Calculated properties

compound & case & method & remark & intramolecular Cu–P bond length of the adsorbed species [Å] & intramolecular C–P bond length of the adsorbed species [Å] & maximum Cu–C bond distance in the adsorbate [Å] & C–C bond distance in the adsorbate [Å] \\
\hline
Cu(P(CH3)3)Cp adsorbed on Al-terminated θ-CuAl2(001) precovered with 6.0 C2H5 per nm² & cell cross-section 1.83 nm^2 & rev-vdW-DF2 & the search may have missed a lower arrangement of the layer & 2.11 & 1.84 & 2.21 & 1.43 \\